DFT results

When Ag2Lu2OSe3 (P21) is calculated with r2SCAN+D4, the ΔHf is -1.71 eV atom⁻¹.

When Bi2KPt2 (P21/m) is calculated with r2SCAN+rVV10, the ΔHf is -0.33 eV atom⁻¹.